Calculated properties

With MS0, we obtain for PbRaLi2Se4 (space group I-42m, no. 121) a directionally averaged hole effective mass (harmonic mean) of 0.887 mₑ.